## Ag2S (space group Cmcm), -0.5% biaxial strain in the (001) plane
DFT (PBEsol) results
longest distance from Ag to its first shell of neighbours: 2.624 Å
strain normal to the (001) plane: 0.953 %

## Ag1 F6 Sn1 (space group No. 2), biaxially strained by -3% in the (001) plane
DFT-LDA results
longest distance from Ag to its first shell of neighbours: 2.075 Å
strain normal to the (001) plane: 3.160 %

## Ag1 W4 (space group No. 69), biaxially strained by -1.2% in the (001) plane
DFT (PBE) results
longest distance from Ag to its first shell of neighbours: 3.295 Å
strain normal to the (001) plane: 0.933 %

## Ag2 F12 Hf1 Mo1 (space group No. 65), [010] axis strained uniaxially by +1%
rev-vdW-DF2 results
longest distance from Ag to its first shell of neighbours: 2.482 Å
mean transverse strain: -0.047 %

## Ag2Tl2AsCl (space group Pmn21), +1% uniaxial strain along [001]
DFT (PBE) results
longest distance from Ag to its first shell of neighbours: 2.721 Å
mean transverse strain: -0.675 %

## AgCrSeTe (space group R3m), at 4 GPa
DFT (PBEsol) results
remark: doubtful
longest distance from Ag to its first shell of neighbours: 2.782 Å

## Ag3Cu5O4 (space group Cm), +3% biaxial strain in the (001) plane
DFT (PBEsol) results
longest distance from Ag to its first shell of neighbours: 2.119 Å
strain normal to the (001) plane: -4.891 %

## Ag3 Bi1 Ga1 Ni3 (space group No. 25)
DFT (PBEsol) results
longest distance from Ag to its first shell of neighbours: 3.014 Å

## Ag1 Al1 Te2 (space group No. 38), at p = 2 GPa
PBE+D3(BJ) results
longest distance from Ag to its first shell of neighbours: 2.899 Å
change in volume: -4.951 %

## Pt2NiAg2Cu7 (space group Pmmm), at 12 GPa
DFT (PBEsol) results
longest distance from Ag to its first shell of neighbours: 2.690 Å
change in volume: -5.614 %

## Ag1 Cu1 O4 (space group No. 38), at p = 7.5 GPa
DFT (PBEsol) results
longest distance from Ag to its first shell of neighbours: 2.158 Å
change in volume: -7.402 %

## Ag1 Cu2 Sn1 (space group No. 38), biaxially strained by +1% in the (100) plane
DFT (PBEsol) results
longest distance from Ag to its first shell of neighbours: 3.071 Å
strain normal to the (100) plane: -1.053 %

## Ag6InSn (space group Pmm2), +1% biaxial strain in the (100) plane
DFT (r2SCAN) results
longest distance from Ag to its first shell of neighbours: 3.113 Å

## Ag1 Au1 Hg2 (space group No. 25)
DFT (PBEsol) results
longest distance from Ag to its first shell of neighbours: 3.058 Å

## Ag1 Co1 Si2 (space group No. 31), at p = 1.5 GPa
DFT (PBEsol) results
longest distance from Ag to its first shell of neighbours: 3.071 Å
change in volume: -1.183 %

## Ag5 Cu1 Sn2 (space group No. 25), biaxially strained by -1.5% in the (001) plane
DFT (PBEsol) results
longest distance from Ag to its first shell of neighbours: 3.060 Å
strain normal to the (001) plane: 2.149 %